Simulation summary

| Compound | System | Functional | Shortest Rh-Rh bond length at the adsorbate/surface interface [Å] | Nearest-neighbour Cl_ads–Rh_surf distance [Å] | d_Rh–Cl of the adsorbed species [Å] |
|---|---|---|---|---|---|
| RhCl on the (111) surface of rhodium precovered with 6.0 CO species per nm² | supercell area of 1.01 nm² | rev-vdW-DF2 | 2.53 | 2.40 | 2.29 |